Simulation summary

Q: What does PBEsol on rescaled r²SCAN geometries (VASP) give for Bi_As at the (111) intrinsic stacking fault in GaAs [F-43m] (net charge 0 e) (remark: not checked against measurements)?
A: The segregation energy (on the site nearest the fault plane, negative if bound) is -0.031 eV.

Q: What does PBEsol on r²SCAN geometries give for Tl_Si at the (111) extrinsic stacking fault in SiC [F-43m] (net charge -1 e) (remark: not checked against measurements)?
A: The segregation energy (on the site nearest the fault plane, negative if bound, from the side of the polar fault on which the guest's energy is lower) is 0.148 eV and the segregation energy (on the lowest site near the fault, negative if bound, from the side of the polar fault on which the guest's energy is lower) is -0.014 eV.

Q: What does PBEsol on rescaled r²SCAN geometries (VASP) give for Sb substituting for Au at the (111) coherent twin boundary in Au [Fm-3m] (remark: not checked against measurements)?
A: The segregation energy (on the site nearest the fault plane, negative if bound) is -0.071 eV.

Q: What does HSE06 on r²SCAN geometries give for O_N at the (111) intrinsic stacking fault in BN [F-43m] (net charge +1 e) (remark: not checked against measurements)?
A: The segregation energy (on the site nearest the fault plane, negative if bound, from the side of the polar fault on which the guest's energy is lower) is 0.028 eV and the segregation energy (on the lowest site near the fault, negative if bound, from the side of the polar fault on which the guest's energy is lower) is -0.026 eV.